Computed values

* Be on Ru's site in amorphous Ru50Zr50, mean over sites: PBEsol on r2SCAN geometries (remark: not checked against measurements; a learned potential made the glass) E_sub with μ_Be and μ_Ru set to the bulk elements 0.30 eV
* Mo(110) with 0.5 ML O in threefold hollows, (2×1), band of the in-plane vibration of H bonded to three Mo (mixed with the up-and-down vibration of H bonded to three Mo; the higher in wavenumber of 2 such; one mode per cell) at the reacting site after the step H2S → SH* + H* (H2S dissociates at a bond to H), 1.1 nm² cell: r2SCAN+rVV10 (remark: the product may have lower forms) weight of the assigned motion in the band 59 %
* amorphous In-Zn oxide (In:Zn = 5:1), In atom (bonded to 5 O; 2.70 Å from the defect) at an O vacancy with one H 2.3 Å away (charge -1; as H on metal; the missing O was bonded to 1 In and 2 Zn; the metals nearest to the vacant site are Zn at 1.5 Å, Zn at 1.6 Å, In at 1.8 Å, In at 3.0 Å and In at 3.7 Å): LAK on r2SCAN geometries (remark: such values missed their lab check, which had only other elements; a learned potential made the glass; it may ionize in a larger cell; metals trap two of the electrons, and in HSE06 such forms are almost never as stable as charge +1) C_Q(¹¹⁵In) 223 MHz
* monoclinic HfO2, fluorine-on-oxygen substitution next to a titanium-on-hafnium substitution, charge 0, spin 1/2, on the O site with 3 Hf at a mean 2.08 Å, about C1 symmetry, nucleus: F with 2 Hf at 2.12 to 2.24 Å and 1 Ti at 2.21 Å, part of the defect, 2.21 Å from the atom with the most spin: DD-PBE0 on HSE06 geometries ¹⁹F isotropic hyperfine interaction A_iso 0.55 MHz, ¹⁹F axial hyperfine parameter (A∥ − a_iso)/2 12.3 MHz, Voronoi spin population of the atom 0.018 electrons
* monoclinic indium gallium zinc oxide InGaZnO4 [P2/m], gallium antisite on the zinc site next to a lithium-on-zinc substitution, Ga and Zn ordered in rows, charge +1, spin 1/2, about C1 symmetry, nucleus: Ga with 5 O at 1.87 to 2.12 Å, 1.92 Å from the atom with the most spin: hybrid DFT (HSE06) (remark: the isotropic part lacks core polarization) ⁶⁹Ga A-tensor eigenvalue of least magnitude -79.5 MHz, gallium-69 hyperfine parameter along the principal axis of second-strongest coupling -81.1 MHz, largest-magnitude principal value of the ⁶⁹Ga hyperfine tensor -83.9 MHz
* α-quartz SiO2, gallium-on-silicon substitution next to interstitial hydrogen, in its lowest form at each charge: DD-r2SCAN (remark: not checked against measurements) relaxation volume ΔV_rel of the 0 charge state 11.1 Å^3, slope of the defect formation energy versus biaxial strain in the (001) plane (tensile positive) for charge state 0 -56 meV/%, rate of change of the formation energy with uniaxial-stress tensile strain along [100], q = 0, lowest value over orientations -44 meV/%, dE_f/dε for uniaxial stress ∥ [100] (ε > 0 in tension, q = 0, max. over orientations) -1 meV/%
* amorphous gallium zinc oxide with an atomic Ga:Zn ratio of 1:1, Zn atom (bonded to 4 O; 3.81 Å from the defect) at an O vacancy holding one H (charge -1; as H on metal; the missing O was bonded to 2 Ga and 1 Zn; nearest metals Ga at 1.2 Å, Ga at 1.7 Å, Zn at 2.7 Å, Ga at 3.5 Å and Zn at 3.6 Å): DFT (r2SCAN) (remark: not checked against measurements; a learned potential made the glass; metals trap two of the electrons; without the cell's charged background, about 0.2 eV higher per unit of positive charge; with the core hole its sign may differ) initial-state zinc 1s core-electron binding energy minus its mean value in the film without defects 0.10 eV, Zn 1s binding energy shift without final-state effects, relative to the same atom in the absence of the defect -0.11 eV
* entrance-channel complex of the gas-phase RuCl4 + N2H4 → Ru(NH2NH)Cl3 + HCl protolysis, singlet: r2SCAN-D4//ωB97X-D3(BJ) (remark: not checked against measurements; a ground state's spin is unsure) enthalpy relative to the separated reactants at 298 K -128.9 kJ mol⁻¹
* Si(100)-(2×1), with one NH2 and one H on each dimer, and every NH2 on the same side of the row, etch step (*Si)2(*SiH)Si(NH2) + H2O(g) + H2O(g) → (*Si)2Si(NH2)(OH) + *SiH2 + H2O(g) (H2O breaking the Si-Si dimer bond, with a second H2O as the proton's relay), 1.18 nm² cell: HSE06-D3(BJ)//r2SCAN+rVV10 (remark: not checked against measurements) total adsorption energy of the two co-adsorbed reactants (negative for exothermic adsorption) -1.09 eV, relative energy of the separated products (separated reactants = 0) -0.90 eV, adsorbed product complex energy with respect to the isolated reactants -1.36 eV, desorption energy of the gas-phase product 0.46 eV
* In-Ga-Zn oxide (amorphous, 1:4:1 metal atomic ratio), In atom (neighbours O at 2.02, 2.05, 2.10, 2.13 and 2.59 Å; nearest metal Ga at 3.15 Å; 7.07 Å from the defect) at an O vacancy holding one H (charge 0; as H on metal; the missing O was bonded to 1 In, 1 Ga and 1 Zn; nearest metals Zn at 2.3 Å, Ga at 2.4 Å, In at 2.6 Å, Ga at 2.9 Å and Zn at 3.1 Å): LAK on r2SCAN geometries (remark: a learned potential made the glass; this form is never the stable one in HSE06) s-orbital spin population in the atom's PAW sphere 0.002 electrons, p spin population ρ_p inside the atom's PAW sphere 0.001 electrons, d component of the site-projected spin magnetisation (PAW sphere) 0.000 electrons
* reactant complex of the gas-phase oxidative addition Rh(EtCp)(CO) + CH3CH2I → Rh(C2H5)(EtCp)I(CO), singlet: ωB97X-D3(BJ) ΔS(298 K, 1 bar) relative to separated reactants -177.7 J/(mol K), total Hirshfeld charge of the reactant 1 fragment -0.17 e
* monoclinic ZrO2, palladium hopping between interstitial positions, path: the lowest for long-range travel within one plane, charge +2: DFT (r2SCAN) (remark: a rival form or path lies close; it may have changed its form; not checked against measurements) migration energy at +2% biaxial strain in the (001) plane 3.671 eV
* sapphire (Al2O3), carbon-on-aluminum substitution next to a chlorine-on-oxygen substitution, charge +1, spin 1/2, about C1 symmetry, nucleus: Cl with 3 Al at 2.13 to 2.27 Å and 1 C at 2.39 Å, part of the defect, 2.39 Å from the atom with the most spin: r2SCAN on HSE06 geometries (remark: the isotropic part lacks core polarization; in a test radical the isotropic part was over 25% off the all-electron value) ³⁵Cl isotropic hyperfine coupling constant 65.5 MHz, A_aniso(³⁵Cl) (A∥ = A_iso + 2A_aniso) 6.14 MHz
* hydroxyl-terminated bixbyite Y2O3(111) with 3.1 bridging OH groups per square nanometer, surface O atom (bonded to H and 3 Y; donating an H bond to O; 0.6 Å below the adsorbate-free surface's top heavy atom) beside reacted EtOH (split into C2H5O (on Y) and H (on O)), coverage 0.52 per nm²: PBEsol ΔSCF on r2SCAN+rVV10 geometries (remark: its lab check passed, but had no case like this; other products may be lower) binding energy E_b of the oxygen 1s level with respect to the vacuum level of the surface without adsorbates (calibrated to one measured line) 535.27 eV, binding energy offset of the oxygen 1s photoemission peak from the substrate's own peak 2.12 eV
* zinc-blende SiGe, nickel-on-silicon substitution, an ordered alloy, charge -1, spin 1/2, about Cs symmetry, nucleus: Ge with 4 Si at 2.40 Å, 6.1 Å from the atom with the most spin, mean of 2 alike: r2SCAN on HSE06 geometries (remark: not the lowest state that a search found; not HSE06's ground state) Voronoi spin population of the atom 0.022 electrons
* rs-AlN with 25 cation% Be and 25 cation% Hf, stress-free, one quasi-random Al24Be12Hf12N48 cell: r2SCAN+rVV10 (remark: this method missed its lab check) ΔE relative to wurtzite 193.7 meV per formula unit
* amorphous indium gallium oxide with an atomic In:Ga ratio of 1:2, O atom (bonded to 1 In and 2 Ga at 1.83 to 2.14 Å) (the lower in coupling of 2 such), defect-free, quenched sample 8: LAK on r2SCAN geometries (remark: such values missed their lab check; a learned potential made the glass) ¹⁷O NMR quadrupolar coupling parameter C_Q 5.29 MHz
* a-In2O3, In atom (neighbours O at 2.07, 2.08, 2.12, 2.17 and 2.21 Å; nearest metal In at 3.12 Å; 2.23 Å from the defect) at an O vacancy (charge +2; the missing O was bonded to 3 In; nearest metals In at 2.0 Å, In at 2.1 Å, In at 2.2 Å, In at 3.4 Å and In at 3.6 Å): HSE06 ΔSCF on r2SCAN geometries (remark: not checked against measurements; a learned potential made the glass; without the cell's charged background, about 0.2 eV higher per unit of positive charge) ΔE_B(In 3d) with respect to the pristine-film In average 0.08 eV
* In-Ga-Zn oxide (amorphous, 3:2:1 metal atomic ratio), O atom (bonded to 2 In, 1 Ga and 1 Zn; 3.66 Å from the defect) at an O vacancy with two H 2.1 and 4.1 Å away (charge +2; as one H on metal and a hydroxyl; the missing O was bonded to 1 In and 2 Ga; the metals nearest to the vacant site are Ga at 2.4 Å, In at 2.5 Å, Ga at 2.6 Å, In at 3.2 Å and In at 3.3 Å): HSE06 on r2SCAN geometries (remark: such values missed their lab check; a learned potential made the glass) ¹⁷O NMR quadrupolar coupling parameter C_Q 3.05 MHz
* periclase (MgO), interstitial copper, charge +2, 1 unpaired electron, no free-carrier scattering: PBEsol (partly with r2SCAN force constants) + T-matrix and Boltzmann transport (remark: the same calculation in r2SCAN missed its lab check on dopants that give free carriers; the defect's scattering is probably a little low; leaves out scattering by the defect's spin or reorientation; may not be converged in the phonon mesh; rough, as an atom is too loosely held to be harmonic; sensitive to a small gap between the defect's levels) lattice heat conductivity for 1 × 10¹⁷ defects per cubic centimetre at room temperature 54.1 W m⁻¹ K⁻¹, phononic thermal conductivity at room temperature with 1 × 10¹⁸ defects per cubic centimeter 53.5 W m⁻¹ K⁻¹, lattice thermal conductivity (LTC) with 1 × 10^19 defects/cm^3 at room temperature 48.7 W m⁻¹ K⁻¹, k_ph (300 K, defect conc. 1e20 cm⁻³) 29.9 W m⁻¹ K⁻¹, k_L (300 K, defect conc. 1e21 cm⁻³) 9.14 W m⁻¹ K⁻¹
* conversion of surface-bound NH3 to surface-bound NH2 and one H adatom on Ir(211) with acac preadsorbed at an areal density of 1.6 nm⁻², 1.82 nm² cell, acac: acetylacetonate: optB88-vdW//rev-vdW-DF2 (remark: not checked against measurements; the layer rearranges into a lower form than its reference; the layer has a lower arrangement that the search missed; the search may have missed a lower arrangement of the layer) reaction energy for separately adsorbed reactants and products -0.38 eV
* 3C-SiC [F-43m], Rh on Si's site, 3C polytype, charge -1, spin 1, about Cs symmetry, nucleus: Si with 4 C at 1.87 to 1.90 Å, 3.08 Å from the atom with the most spin, mean of 2 alike: PBEsol on HSE06 geometries (remark: the ground state is unsure) Voronoi spin population of the atom 0.018 electrons
* Nb/Rh(110) (single adatom): r2SCAN+rVV10 (remark: this method missed its lab check on barriers; the adatom is metastable, as it's lower once it enters or rearranges the surface; the slab's magnetism may be an artefact) adatom migration barrier for hopping in the most favourable direction 0.256 eV, adatom migration barrier for hopping in the second most favorable direction 1.778 eV, adatom–surface atom exchange barrier, E_ex 0.271 eV
* dissociation of adsorbed C2 into 2 C adatoms on Al-terminated Ni2Al3(10-11): harmonic transition-state theory on r2SCAN+rVV10//rev-vdW-DF2 (remark: the same calculation in rev-vdW-DF2 missed its lab check on barriers; the saddle has no imaginary mode on a rigid slab; a much lower path may exist) log10 of the forward rate constant in s⁻¹ at 200 °C -8.2, log10 of the forward rate constant in s⁻¹ at 300 °C -4.6, log10 of the forward rate constant in s⁻¹ at 400 °C -2.0, log10(k_rev/s⁻¹) at 300 °C, per site at unit coverages -19.2
* elementary step SiH2I2* → SiHI2* + H* on the Si termination of Mo3Si(110) at 7.4 nm⁻² Br precoverage, 1.35 nm² cell: harmonic transition-state theory on r2SCAN+rVV10//rev-vdW-DF2 (remark: the same calculation in rev-vdW-DF2 missed its lab check on clean surfaces' barriers; the layer rearranges into a higher form than its reference, and a lower one may exist; any barrier to entering the layer is left out; only an estimate, as no saddle converged) log10 of the unblocked reaction probability per gas-surface encounter at 300 °C (no blocking by the layer) -8.7
* In-Ga-Zn oxide (amorphous, 10:1:1 metal atomic ratio), O atom (bonded to 2 In and 1 Ga; 2.59 Å from the defect) at interstitial H (charge -1; as a hydroxyl; nearest metals Zn at 2.5 Å, In at 2.6 Å, In at 2.8 Å, In at 2.9 Å and In at 3.3 Å): DFT (r2SCAN) (remark: such values missed their lab check; a learned potential made the glass; it may ionize in a larger cell; metals trap two of the electrons, and in HSE06 such forms are almost never as stable as charge +1) ¹⁷O NMR quadrupolar coupling parameter C_Q 4.91 MHz, quadrupolar asymmetry parameter η_Q 0.74
* Si₂=N• dangling bond with added H near the polar-face Si3N4/Al0.25Ga0.75N interface, 3.3 Å into the amorphous Si3N4 from interface 1, the metal face, (0001), of Al0.25Ga0.75N against Si3N4: hybrid DFT (HSE06) (remark: one site in one model; the defect moves or rebonds away from this site; a lower structure may be missing; not checked against measurements) binding energy with respect to free atomic hydrogen for a mid-gap Fermi level in Al0.25Ga0.75N (positive means favourable) 3.84 eV, energy gain on capture of a neutral H atom from vacuum (Fermi level at the Al0.25Ga0.75N conduction-band minimum, positive if exothermic) 1.98 eV
* V_N–F complex near the Si3N4/polar GaN interface, 1.5 Å into the amorphous Si3N4 from interface 1, the Ga face, (0001), of GaN against Si3N4: DFT (r2SCAN) (remark: one site in one model; one charge is only metastable; the glass itself may hold the carrier; the defect moves or rebonds away from this site; the same calculation in HSE06 missed its lab check) thermodynamic charge-state transition energy (+1/0) from the valence band top of GaN 0.54 eV
* cluster of 3 Mg atoms on pristine, unpassivated wurtzite ZnO(10-10), lowest heaped or upright form: r2SCAN+rVV10 closest Mg···Mg contact within the cluster 3.12 Å, minimum distance to surface O atoms 1.98 Å, overall charge state of the cluster from Bader charge analysis 2.39 e, net Hirshfeld spin moment of the cluster 0.8 μ_B, binding energy of the cluster to the surface, relative to the free cluster in the same frozen geometry (positive if bound) 5.07 eV
* wurtzite AlN with Li on 8.33% of the cation sites and Si on 16.7% of the cation sites, stress-free, one quasi-random Al36Si8Li4N48 cell, uniform polarization reversal through the layered hexagonal structure: DFT-PBEsol (remark: the same calculation in r2SCAN+rVV10 missed its lab check; real films switch at far lower fields) theoretical intrinsic coercivity from the steepest slope of the polarization-reversal path, forward 30.5 MV/cm, intrinsic E_c from the steepest slope of the path (backward) 29.6 MV/cm
* amorphous indium zinc oxide with an atomic In:Zn ratio of 2:1, Zn atom (bonded to 4 O at 1.94 to 2.09 Å), defect-free, quenched sample 6: LAK on r2SCAN geometries (remark: such values missed their lab check; a learned potential made the glass) ⁶⁷Zn quadrupolar coupling constant C_Q -22.0 MHz
* AlH2(iPr-amd) adsorbed on Al-terminated θ-CuAl2(001), iPr-amd: N,N'-diisopropylacetamidinate: detailed balance with unit sticking on optB88-vdW//rev-vdW-DF2 (remark: the same calculation in rev-vdW-DF2 missed its lab check on binding energies) log10 k_des(200 °C) in s⁻¹ 1.4